DFT results

PET-OMAD-S (machine-learned potential) gives Hf₂WSn₃ (space group R3̄m, no. 166) an arithmetic mean of the Voigt and Reuss shear moduli of 43.83 GPa, a VRH-averaged elastic modulus E of 118.1 GPa, a stiffness matrix element C11 of 168.6 GPa, a stiffness matrix element C12 of 121.8 GPa, a stiffness matrix element C13 of 81.35 GPa and a stiffness matrix element C33 of 262.9 GPa. hybrid DFT (HSE06) predicts that CoNiSn₄ (space group P4/mmm, no. 123) has an atomic volume of 19.3 Å3/atom. DFT (LDA) predicts that Ca₂PtAuN (space group P4/mmm, no. 123) has a formation energy per atom of -0.89 eV per atom. hybrid DFT (HSE06) predicts that ZnMnF₆ (space group R3̄, no. 148) (with the lattice vectors of ZnIrF₆) has a magnetic moment per atom of 0.38 μ_B/atom. When unstrained ZnMnF6 (LiSbF6 type, R-3) is measured, the saturation moment per atom is 0.359 μB (4.2 K, magnetization vs 1/H). hybrid DFT (HSE06) gives Al₅N₂P₃ (space group R3m, no. 160) a calculated minimum vertical band gap of 0.590 eV. DFT (r2SCAN) predicts that LuRu₂P₂ (space group I4/mmm, no. 139) has a compression modulus of 189 GPa. OFR2 predicts that CdAg₂TiS₄ (space group I4̄, no. 82) has an atomic volume of 22.8 Å3/atom. DFT (PBEsol) predicts that RbKLi₂Se₂ (space group P4mm, no. 99) has an atomic volume of 24.9 Å3/atom.